Computed values

magnesium copper selenide (Mg4CuSe5) (I4/mmm) by SevenNet-0 (machine-learned potential) -> C44 27.05 GPa, Poisson's ratio (Voigt–Reuss–Hill average) 0.297, polycrystalline P-wave velocity 4.669 km s⁻¹, polycrystalline transverse sound velocity 2.507 km s⁻¹, elastic Debye temperature θ_D 305.2 K
titanium molybdenum nitride (TiMoN2) (P3m1) by PET-MAD-S 1.6 (machine-learned potential) -> C44 2.84 GPa, Poisson's ratio (Voigt–Reuss–Hill average) 0.432
copper by PBE -> C44 78.46 GPa [experiment: C44 = 75 GPa (cubic, single crystal, 298 K)]
In4GaSb2As3 (R3m) by PET-OMat-S (machine-learned potential) -> C44 21.01 GPa
HgSiNP (P3m1) by optB88-vdW -> C44 27.98 GPa, Poisson's ratio (Voigt–Reuss–Hill average) 0.299, polycrystalline P-wave velocity 4.690 km s⁻¹, polycrystalline transverse sound velocity 2.511 km s⁻¹, elastic Debye temperature θ_D 319.7 K
copper dialuminide (I4/mmm) by PBE -> C44 -2.29 GPa
rock-salt scandium monosulfide (Fm-3m) by LDA -> C44 38.15 GPa, Poisson's ratio (Voigt–Reuss–Hill average) 0.272, polycrystalline P-wave velocity 7.286 km s⁻¹, polycrystalline transverse sound velocity 4.078 km s⁻¹, elastic Debye temperature θ_D 530.3 K
Fe-Pt-Pd compound Fe2PtPd (P4/mmm) by EAM (force field) -> C44 91.03 GPa, Poisson's ratio (Voigt–Reuss–Hill average) 0.370, polycrystalline P-wave velocity 4.504 km s⁻¹, polycrystalline transverse sound velocity 2.049 km s⁻¹, elastic Debye temperature θ_D 292.5 K
PbGeO2 (P4/nmm) by vdW-DF-cx -> C44 21.47 GPa
SnPb4Ge5 (I-4) by PET-OMAD-S (machine-learned potential) -> C44 20.64 GPa, Poisson's ratio (Voigt–Reuss–Hill average) 0.347, polycrystalline P-wave velocity 2.981 km s⁻¹, polycrystalline transverse sound velocity 1.443 km s⁻¹, elastic Debye temperature θ_D 153.6 K
magnesium mercury zinc oxide (MgHgZnO3) (P3m1) by MACE-MPA-0 (machine-learned potential) -> C44 20.14 GPa
strontium hafnium tin oxide (Sr2HfSnO6) (P4/m) by SevenNet-0 (machine-learned potential) -> C44 84.14 GPa, Poisson's ratio (Voigt–Reuss–Hill average) 0.257, polycrystalline P-wave velocity 6.178 km s⁻¹, polycrystalline transverse sound velocity 3.535 km s⁻¹, elastic Debye temperature θ_D 486.4 K